First-principles data

Within r2SCAN+rVV10 shifted to the HSE06 gap, C8H11N3O6S (space group P-1) is found to have a refractive index at 589 nm (at 28° from a) of 1.56, a refractive index at 589 nm (nearly perpendicular to the ab plane) of 1.81 and a refractive index at 589 nm (along b) of 1.84. Within r²SCAN, strontium platinum tin germanide (SrPtSn2Ge) (space group I4mm) is found to have a nearest neighbours (Pt–Ge) of 2.43 Å, a nearest neighbours (Pt–Sn) of 2.68 Å and a nearest neighbours (Sr–Ge) of 3.46 Å. Y2AuIn8 intermetallic (space group P4/mmm) was studied in r²SCAN, where its interband ε2 (0.5 eV) equals 124, its interband ε2 (0.75 eV) equals 63, its interband ε2 (1 eV) equals 42, its interband ε2 (1.25 eV) equals 36, its interband ε2 (1.5 eV) equals 32 and its interband ε2 (2 eV) equals 26. Within r²SCAN, tantalum nickel phosphide (TaNiP2) (space group Pnma) is found to have a colour CIELAB (L*) of 75, a colour CIELAB (a*) of 1, a colour CIELAB (b*) of 3 and a colour CIELAB (C*) of 3. TiRuIrPt (space group Pmmm) was studied in r²SCAN, where its computed band gap with spin-orbit coupling equals 0.00 eV. Within r²SCAN, yttrium magnesium selenide (Y5MgSe6) (space group C2/m) is found to have a reflectance (450 nm) of 10 %, a reflectance (550 nm) of 50 %, a reflectance (633 nm) of 68 % and a reflectance (650 nm) of 70 %. Within r²SCAN, rubidium molybdenum selenide (RbMo3Se3) (space group P6_3/m) is found to have a daylight through a 10 nm film of 40 %, a width of hyperbolic range of 0.43 eV and a mean interband ε2 from 800 to 2500 nm of 0.34. MgPd5Au2 (space group Pbam) was studied in r²SCAN, where its absorption of a small sphere in water (400 to 700 nm) equals 19 μm²/μm³ and its absorption of a small sphere in water (700 to 1350 nm) equals 4.6 μm²/μm³. Hf2RhCu3 (space group P4mm) was studied in r²SCAN, where its elastic constant (C11) equals 186 GPa, its elastic constant (C12) equals 161 GPa, its elastic constant (C13) equals 117 GPa, its elastic constant (C33) equals 288 GPa, its elastic constant (C44) equals 63.5 GPa and its elastic constant (C66) equals 116 GPa. Within r²SCAN, scandium magnesium gold silicide (ScMgAu2Si2) (space group P-6m2) is found to have a volume of 17.5 Å³ per atom. Within r²SCAN, Mg5Cu6Al (space group Immm) is found to have a states at the Fermi level of 0.25 per eV per atom. Within r2SCAN+rVV10 shifted to the HSE06 gap, La3AgSiTe7 (space group P6_3) is found to have a refractive index at long wavelengths of 3.09, an electronic permittivity of 9.52, a refractive index at 589 nm of 3.73, a birefringence at long wavelengths of 0.064, a birefringence at 589 nm of 0.125 and an onset of direct absorption at 1 per μm of 2.00 eV. Within r2SCAN+SOC, SrLuCuSeS2 (space group Cmcm) is found to have a valence spin splitting of 0.00 meV, a valence spin splitting coefficient α of 0.00 eV Å, a conduction spin splitting of 0.00 meV and a conduction spin splitting coefficient α of 0.00 eV Å. Within r2SCAN+U, rubidium plutonium fluoride (RbPu3F10) (space group C2/m) is found to have a mean Bader charge (Rb) of 0.92 e, a mean Bader charge (Pu) of 2.36 e and a mean Bader charge (F) of -0.80 e. FeNi6Cu (space group P-6m2) was studied in r²SCAN, where its absorption of a small sphere in water (400 to 700 nm) equals 14 μm²/μm³ and its absorption of a small sphere in water (700 to 1350 nm) equals 3.9 μm²/μm³. Sr2MgGa3Sn4 (space group P-4m2) was studied in r²SCAN, where its resistivity times mean free path along worst axis equals 92.3 ×10⁻¹⁶ Ω m². Within r2SCAN+rVV10, Rb4PoO (space group Cmcm) is found to have an electron mass (along c) of 0.27 m_e, an electron mass (along b) of 0.27 m_e and an electron mass (along a) of 0.30 m_e. Bi2Cu2InO4Se2 (space group I4/mmm) was studied in r2SCAN+rVV10, where its states at the Fermi level per eV per atom of its element (Bi 6s) equals 0.023, its states at the Fermi level per eV per atom of its element (Bi 6p) equals 0.024, its states at the Fermi level per eV per atom of its element (Cu 3d) equals 0.37, its states at the Fermi level per eV per atom of its element (In 5s) equals 0.00, its states at the Fermi level per eV per atom of its element (In 5p) equals 0.001 and its states at the Fermi level per eV per atom of its element (O 2p) equals 0.020. La2PdCu4Ga3 intermetallic (space group P-4m2) was studied in r²SCAN, where its states at the Fermi level equals 0.59 per eV per atom. CuAu2Al2 (space group Pmmn) was studied in r²SCAN, where its states at Fermi level with spin-orbit coupling equals 0.31 per eV per atom. Within r²SCAN, EuPdTl2 intermetallic (space group Cmcm) is found to have a resistivity times mean free path along worst axis of 18.3 ×10⁻¹⁶ Ω m² and a spin polarisation of current of -14 %. lithium silver fluoride (LiAg4F5) (space group I4) was studied in r²SCAN, where its formation energy equals -1.54 eV per atom. Within r2SCAN+rVV10, strontium tin antimonide (Sr2SnSb4) (space group P-4m2) is found to have a nearest neighbours (Sn–Sb) of 2.85 Å, a nearest neighbours (Sb–Sb) of 3.12 Å and a nearest neighbours (Sr–Sb) of 3.41 Å. Within r²SCAN, calcium nickel carbide (CaNi4C) (space group P6/mmm) is found to have a shear modulus of 61.4 GPa, a Young's modulus of 162 GPa, a Poisson ratio of 0.32, a density of 6.61 g/cm³, a hydrostatic bulk modulus of 147 GPa and a universal anisotropy index of 0.40.